crystal, space group, case, theory, remark, result
CoPdSn₂(101̄0), "P3̄m1, no. 164", 3.4 Å thin film, r²SCAN, doubtful: it includes the strain energy of another functional's geometry, surface energy σ 1.08 J/m^2
CaAgCu4, F-43m, "Na substituting for Ca, 1 in 4", HSE06, -, substitution energy E_sub 1.03 eV
YPdAs₂(101), "P4/nmm, no. 129", 11.1 Å thin film, TM, doubtful: it includes the strain energy of another functional's geometry, surface energy σ 1.12 J/m^2
Bi₂S₂Se, "Immm, no. 71", -, rev-vdW-DF2, doubtful, directionally averaged hole effective mass (harmonic mean) 0.235 m₀
C₃NH₅Br, "P1̄, no. 2", "free-standing 2D crystal, layer count 1", r²SCAN, -, ionization energy 7.12 eV
Au₅CuSn₆(112̄0), "P3̄1m, no. 162", 3.7 Å thin film, HSE06, -, calculated band gap 0.00 eV
BaCa₂LaNi, "P4/mmm, no. 123", "neutral lanthanum-on-barium antisite defect, 30-atom supercell", r2SCAN+SOC, -, density of states within about 0.4 eV of the Fermi energy 0.920 states/eV per atom
SrLaAgSTe2, Cmcm, "Bi substituting for Te, 1 in 12", r²SCAN, doubtful, M_tot per cell 1 Bohr magnetons; maximum site-projected spin moment 0.267 Bohr magnetons